Simulation summary

Hg$_{2}$Zn$_{2}$S$_{3}$Se [Pmm2], uniaxial strain ε = -1.6% along [100] by PBE+D3(BJ) -> calculated lowest direct bandgap 0.276 eV
Cd2Sb2Te5 [P-3m1] by HSE06 (remark: doubtful: the step to a band edge, which was taken from another method's bands, may not hold here) -> calculated band gap 0.00 eV
BiAgCs$_{2}$Cl$_{6}$ double perovskite [Fm$\bar{3}$m] by WC -> calculated lowest direct bandgap 2.682 eV
TiRuNiGa [P4mm] by PBEsol -> ρ 8.756 g cm⁻³, average nearest-neighbour interatomic distance 2.546 Å, lattice parameter a 3.059 Å, lattice constant c 5.621 Å, mean Ga-site bond distance (CN = 14) 2.749 Å
Al$_{2}$PSb [P$\bar{4}$m2] by PBE -> calculated band gap 0.65 eV
TiMnCl$_{6}$, sheet, under an in-plane biaxial strain of +2.4% by PBE+D2 -> ionization potential (IP) 6.35 eV
Ag$_{3}$Co$_{3}$Fe$_{2}$ [P4mm] by EAM (force field) -> K$_{0}$ 138 GPa
C$_{5}$Si$_{7}$ [P3m1] by MEAM (force field) -> volume per atom 11.7 A^3/atom